Computed values

Crystal  Method  Remark  Thermochemical reaction threshold ΔE(0 K) [eV]
the gas-phase dissociative electron attachment e⁻ + SeO2F2 → SeO2F⁻ + F  CCSD(T)//ωB97X-D3(BJ)  not checked against measurements  -0.91